Calculated properties

Formula	Symmetry	System	Method	Remark	Result
alpha-alumina	-	Ca_Al-Zr_Al complex, charge -1, spin 1/2, about C3 symmetry, nucleus: O with 3 Al at 1.82 to 1.97 Å and 1 Zr at 2.08 Å, 2.08 Å from the atom with the most spin, mean of 3 alike	r2SCAN on HSE06 geometries	in a test radical the isotropic part was over 25% off the all-electron value	Fermi contact hyperfine coupling a_iso of ¹⁷O -1.73 MHz; anisotropic ¹⁷O hyperfine coupling constant b (A∥ = a + 2b) -2.87 MHz
o-hafnium oxide	Pca2_1, No. 29	Y_Hf-H_i complex, charge +1, spin 1/2, about C1 symmetry, nucleus: O with 3 Hf at 2.08 to 2.18 Å and 1 Y at 3.06 Å, 2.72 Å from the atom with the most spin	DD-PBE0 on HSE06 geometries	the electron may be partly the host's own	Fermi contact hyperfine coupling a_iso of ¹⁷O -7.43 MHz; anisotropic ¹⁷O hyperfine coupling constant b (A∥ = a + 2b) -8.81 MHz; quadrupolar coupling constant χ of oxygen-17 0.75 MHz; net spin within the atom's Voronoi cell 0.050 electrons
monoclinic ZrO2	P21/c	S on O's site, charge -1, spin 1/2, on the O site with 3 Zr at a mean 2.09 Å, about C1 symmetry, nucleus: O with 4 Zr at 2.14 to 2.23 Å, 2.17 Å from the atom with the most spin	HSE06	-	Fermi contact hyperfine coupling a_iso of ¹⁷O 1.86 MHz; anisotropic ¹⁷O hyperfine coupling constant b (A∥ = a + 2b) -2.52 MHz; quadrupolar coupling constant χ of oxygen-17 -0.88 MHz; nuclear quadrupole coupling asymmetry η 0.57; net spin within the atom's Voronoi cell 0.035 electrons; local p-channel spin population (PAW-sphere projection) 0.001 electrons